First-principles data

r2SCAN gives neutral magnesium on the zinc site (Mg_Zn) in AuMg₅Zn₂ (space group Fmmm) (32-atom supercell, referenced to the pure elements) a formation energy of 0.9 eV.
PET-OMAD-S+D3(BJ) (machine-learned potential) predicts that neutral tellurium on the sulfur site (Te_S) (site 2 of 2) in In₆S₂Se₃Te (space group Cm) (36-atom supercell, referenced to the pure elements) has a formation energy of 0.9 eV.
HSE06 predicts that neutral lead on the selenium site (Pb_Se) (site 2 of 3) in GeNa₂PbSe₄ (space group Cm) (32-atom supercell, referenced to the pure elements) (remark: doubtful: it includes the strain energy of another functional's geometry) has a formation energy of 2.6 eV.
PBEsol gives a neutral vacancy on the silicon sublattice (V_Si) (8-fold site) in Co₇Ge₂Si₂ (space group P3m1) (33-atom supercell, referenced to the pure elements) a formation energy of 2.1 eV.
optPBE-vdW predicts that a neutral Cr-on-Ir antisite (site 1 of 2) in TiCrIr6 (space group P-6m2) (24-atom cell, from the pure elements) (remark: doubtful: it includes the strain energy of another functional's geometry) has a formation energy of 0.5 eV.
mBEEF gives a neutral vacancy on the tungsten sublattice (V_W) (site 3 of 3) in NbSSe₇W₃ (space group Pm) (24-atom supercell, referenced to the pure elements) (remark: doubtful: it includes the strain energy of another functional's geometry) a formation energy of 4.5 eV.
r2SCAN gives a neutral vacancy on the tin sublattice (V_Sn) in a sheet of InSe₃Sn (30-atom supercell, referenced to the pure elements) a formation energy of 1.5 eV.
r2SCAN+rVV10 gives a neutral Au-on-Li antisite (next to 4 Ge and 4 Li) in Li2AuGe (space group F-43m) (32-atom cell, from the pure elements) (remark: doubtful: it includes the strain energy of another functional's geometry) a formation energy of 1.2 eV.
r2SCAN predicts that a neutral vacancy on the lanthanum sublattice (V_La) (site 3 of 3) in Au₄La₃Sr (space group P4/mmm) (32-atom supercell, referenced to the pure elements) has a formation energy of 1.8 eV.
SevenNet-l3i5 (machine-learned potential) gives a neutral vacancy on the nickel sublattice (V_Ni) in Fe₈NiPt₃ (space group Pmmm) (48-atom supercell, referenced to the pure elements) a formation energy of 0.7 eV.
SevenNet-l3i5 (machine-learned potential) gives a neutral vacancy on the bromine sublattice (V_Br) (4-fold site) in Br₄Na₂Sn (space group Cmmm) (28-atom supercell, referenced to the pure elements) a formation energy of 1.9 eV.
HSE06 predicts that a neutral Cd vacancy in Cd2HgZnSe4 (space group Amm2) (32-atom cell, from the pure elements) (remark: doubtful: it includes the strain energy of another functional's geometry) has a formation energy of 4.0 eV.
PBEsol gives a neutral Ir vacancy in Ba2IrO6 (space group P63mc) (54-atom cell, from the pure elements) a formation energy of 9.9 eV.
r2SCAN+rVV10 gives a neutral Ti vacancy (14-fold site) in Ti3W (space group Cmcm) (32-atom cell, W-rich) a formation energy of 2.2 eV.
PET-OMat-S (machine-learned potential) predicts that a neutral vacancy on the molybdenum sublattice (V_Mo) (next to 2 Ti) in Ge₂Mo₅Ti (space group P4̄m2) (32-atom supercell, referenced to the pure elements) has a formation energy of 1.7 eV.
PET-OMat-S (machine-learned potential) predicts that a neutral vacancy on the lanthanum sublattice (V_La) (site 2 of 5) in InLa₁₄Sn (space group P4/mmm) (32-atom supercell, referenced to the pure elements) has a formation energy of 1.3 eV.
r2SCAN predicts that a neutral interstitial nitrogen atom (Nᵢ) in AgIn₁₂Mg₃ (space group P4/mmm) (32-atom supercell, referenced to the pure elements) has a formation energy of 0.6 eV.
rev-vdW-DF2 predicts that a neutral vacancy on the sulfur sublattice (V_S) (next to 3 Sn) in PtS₂Se₄Sn₂ (space group P3m1) (36-atom supercell, referenced to the pure elements) (remark: doubtful: it includes the strain energy of another functional's geometry) has a formation energy of 1.4 eV.
r2SCAN+SOC predicts that neutral zirconium on the palladium site (Zr_Pd) (site 2 of 5) in Pd₁₂Sc₃Zr (space group P4/mmm) (32-atom supercell, referenced to the pure elements) (remark: doubtful: it includes the strain energy of another functional's geometry) has a formation energy of 1.9 eV.
PBEsol gives a neutral interstitial lithium atom (Liᵢ) in HLaO (space group R3̄m) (24-atom supercell, referenced to the pure elements) a formation energy of 0.7 eV.
PET-OMAD-S (machine-learned potential) predicts that a neutral vacancy on the rhodium sublattice (V_Rh) in Hf₂RhTi₃ (space group R3̄m) (24-atom supercell, referenced to the pure elements) has a formation energy of 3.2 eV.
r2SCAN gives neutral lithium on the tungsten site (Li_W) in FrLiO₄W (space group I4̄) (28-atom supercell, referenced to the pure elements) (remark: doubtful: the cell's symmetry or starting geometry may have kept it from a lower structure) a formation energy of 13.8 eV.
HSE06 gives neutral copper on the palladium site (Cu_Pd) in Cu₅Pd₄ (space group Immm) (supercell of 27 atoms, under copper-rich conditions) (remark: doubtful: it includes the strain energy of another functional's geometry) a formation energy of -0.3 eV.
vdW-DF-cx gives a neutral Si vacancy in CaCo2SiP (space group I4mm) (25-atom cell, from the pure elements) (remark: doubtful: it includes the strain energy of another functional's geometry) a formation energy of 3.0 eV.
LDA predicts that neutral lead on the cadmium site (Pb_Cd) in CdPb₂Se₃ (space group P3̄m1) (24-atom supercell, referenced to the pure elements) (remark: doubtful: it includes the strain energy of another functional's geometry) has a formation energy of -0.3 eV.
PBEsol predicts that a neutral O vacancy in Sr2FeNiO6 (space group Fm-3m) (40-atom cell, from the pure elements) (remark: doubtful) has a formation energy of 0.6 eV.
LDA predicts that neutral selenium on the tin site (Se_Sn) (next to 1 S and 5 Se) in Ge₂SSe₇Sn₂ (space group Pm) (24-atom supercell, referenced to the pure elements) (remark: doubtful: it includes the strain energy of another functional's geometry) has a formation energy of 1.4 eV.
r2SCAN gives a neutral vacancy on the aluminum sublattice (V_Al) (next to 8 Ag and 4 Al) in Ag₅Al₃ (space group Cm) (supercell of 32 atoms, under silver-rich conditions) a formation energy of 0.6 eV.
PBEsol gives a neutral interstitial boron atom (Bᵢ) in Cu₉NiPt₂ (space group Cmmm) (24-atom supercell, referenced to the pure elements) a formation energy of 0.3 eV.
MS-PBEl gives a neutral vacancy on the antimony sublattice (V_Sb) (next to 1 Ga and 3 In) in GaIn₃Sb₄ (space group Pmm2) (32-atom supercell, referenced to the pure elements) (remark: doubtful: it includes the strain energy of another functional's geometry) a formation energy of 2.3 eV.
AM05 predicts that neutral germanium on the silicon site (Ge_Si) in GeO₈Si₂Sn (space group P4̄) (24-atom supercell, referenced to the pure elements) (remark: doubtful: it includes the strain energy of another functional's geometry) has a formation energy of 3.6 eV.
r2SCAN+SOC gives a neutral Pd vacancy in Zr6PdIn (space group Pm-3) (32-atom cell, from the pure elements) (remark: doubtful: it includes the strain energy of another functional's geometry) a formation energy of 4.0 eV.